Calculated properties

clean AlN(10$\bar{1}$0), surface Al atom (bonded to 3 N, and to Cl of the adsorbate; level with the adsorbate-free surface's top heavy atom; one of 2 alike) beside the adsorbed product of the step Si2Cl6 → SiCl3* + SiCl3* (SiCl3 = trichlorosilyl), adsorption density 1.08 nm⁻²
functional: HSE06 ΔSCF on r2SCAN+rVV10 geometries
remark: its lab check passed, but had no case like this; its calibration, in a metal, may not carry over; the product may have lower forms
E$_B$(Al 2p3/2) (adsorbate-free surface E$_{vac}$ = 0, calibrated to one experimental line): 77.90 eV